Simulation summary

Crystal, Case, Method, Remark, Result
amorphous Ga-Zn oxide (Ga:Zn = 1:5), H on metal at an O vacancy holding two H (charge 0), LAK on r²SCAN geometries, "such values missed their lab check, which had only other elements; a learned potential made the glass; most sites include a lasting rearrangement of the glass", "unsigned quadrupolar coupling C_Q of the ²H nucleus, average of 16 sites 0.063 MHz; lowest absolute value of C_Q(²H) across 16 sites 0.040 MHz; magnitude of the ²H NQCC C_Q, highest of 16 sites 0.094 MHz; ²H C_Q magnitude std. dev. (1σ, 16 sites) 0.016 MHz; mean absolute value of C_Q(H-2) over the 6 sites bonded to 1 Ga plus 1 Zn 0.070 MHz; mean ²H abs(C_Q), 6 sites bonded to 2 Zn 0.065 MHz"
amorphous In-Ga-Zn oxide (In:Ga:Zn = 1:3:2), hydroxyl's H at interstitial H (charge -1; with two electrons trapped on metals), LAK on r²SCAN geometries, "such values missed their lab check, which had only other elements; a learned potential made the glass; some sites may ionize in a larger cell; some sites include a lasting rearrangement of the glass; most sites are probably less stable than at charge +1", "²H nuclear quadrupole coupling constant C_Q for H on O coordinated to 1 In and 1 Zn (mean absolute value, 4 sites) 0.255 MHz"
"indium gallium oxide (amorphous, 1 In per 5 Ga)", hydroxyl's H at interstitial H (charge -1; with two electrons trapped on metals), LAK on r²SCAN geometries, "such values missed their lab check, which had only other elements; a learned potential made the glass; some sites may ionize in a larger cell; some sites aren't minima in HSE06; most sites include a lasting rearrangement of the glass; most sites are probably less stable than at charge +1", "²H nuclear quadrupole coupling constant C_Q for H on O coordinated to 1 In and 1 Ga (mean absolute value, 12 sites) 0.243 MHz; ²H nuclear quadrupole coupling constant C_Q for H on O coordinated to 1 In and 2 Ga (mean absolute value, 3 sites) 0.283 MHz"
amorphous In-Ga-Zn-O (In:Ga:Zn = 1:4:1), H on metal at an O vacancy holding one H (charge +1), LAK on r²SCAN geometries, "such values missed their lab check, which had only other elements; a learned potential made the glass; some sites include a lasting rearrangement of the glass", "unsigned quadrupolar coupling C_Q of the ²H nucleus, average of 24 sites 0.075 MHz; lowest absolute value of C_Q(²H) across 24 sites 0.039 MHz; magnitude of the ²H NQCC C_Q, highest of 24 sites 0.114 MHz; ²H C_Q magnitude std. dev. (1σ, 24 sites) 0.014 MHz; mean ²H abs(C_Q), 6 sites bonded to 1 Ga 0.076 MHz; mean ²H abs(C_Q), 10 sites bonded to 2 Ga 0.079 MHz"
amorphous In-Ga oxide (In:Ga = 1:1), hydroxyl's H at interstitial H (charge +1), HSE06 on r²SCAN geometries, "such values missed their lab check, which had only other elements; a learned potential made the glass; some sites include a lasting rearrangement of the glass", "unsigned quadrupolar coupling C_Q of the ²H nucleus, average of 32 sites 0.223 MHz; lowest absolute value of C_Q(²H) across 32 sites 0.053 MHz; magnitude of the ²H NQCC C_Q, highest of 32 sites 0.299 MHz; ²H C_Q magnitude std. dev. (1σ, 32 sites) 0.058 MHz; ²H NQCC magnitude abs(C_Q), averaged over the 5 sites where its O is bonded to 2 In 0.253 MHz; ²H nuclear quadrupole coupling constant C_Q for H on O coordinated to 2 In and 1 Ga (mean absolute value, 9 sites) 0.210 MHz"
low-density amorphous InGaZnO₄ (5.24 g/cm³), hydroxyl's H at interstitial H (charge -1; with two electrons trapped on metals), DFT-r2SCAN, "such values missed their lab check, which had only other elements; a learned potential made the glass; some sites may ionize in a larger cell; some sites aren't minima in HSE06; most sites include a lasting rearrangement of the glass; most sites are probably less stable than at charge +1", "unsigned quadrupolar coupling C_Q of the ²H nucleus, average of 34 sites 0.266 MHz; lowest absolute value of C_Q(²H) across 34 sites 0.168 MHz; magnitude of the ²H NQCC C_Q, highest of 34 sites 0.317 MHz; ²H C_Q magnitude std. dev. (1σ, 34 sites) 0.041 MHz"
amorphous In-Ga-Zn-O (In:Ga:Zn = 1:2:1), hydroxyl's H at interstitial H (charge +1), DFT-r2SCAN, "such values missed their lab check, which had only other elements; a learned potential made the glass; some sites include a lasting rearrangement of the glass", "²H nuclear quadrupole coupling constant C_Q for H on O coordinated to 2 In and 1 Zn (mean absolute value, 3 sites) 0.265 MHz; ²H nuclear quadrupole coupling constant C_Q for H on O coordinated to 1 In and 1 Ga (mean absolute value, 5 sites) 0.203 MHz; size of the quadrupole coupling C_Q of ²H (mean over the 3 sites where its O is bonded to 1 In, 1 Ga and 1 Zn) 0.217 MHz"
"indium zinc oxide (amorphous, 5 In per 1 Zn)", H on metal at interstitial H (charge -1), LAK on r²SCAN geometries, "such values missed their lab check, which had only other elements; a learned potential made the glass; some sites aren't minima in HSE06; some sites include a lasting rearrangement of the glass; most sites probably have a lower form", mean absolute value of C_Q(H-2) over the 4 sites bonded to 1 In plus 1 Zn 0.053 MHz
"gallium zinc oxide (amorphous, 1 Ga per 2 Zn)", H on metal at an O vacancy holding two H (charge 0), DFT-r2SCAN, "such values missed their lab check, which had only other elements; a learned potential made the glass; some sites include a lasting rearrangement of the glass", "unsigned quadrupolar coupling C_Q of the ²H nucleus, average of 14 sites 0.066 MHz; lowest absolute value of C_Q(²H) across 14 sites 0.042 MHz; magnitude of the ²H NQCC C_Q, highest of 14 sites 0.100 MHz; ²H C_Q magnitude std. dev. (1σ, 14 sites) 0.018 MHz; mean absolute value of C_Q(H-2) over the 6 sites bonded to 1 Ga plus 1 Zn 0.077 MHz; mean ²H abs(C_Q), 5 sites bonded to 2 Zn 0.051 MHz"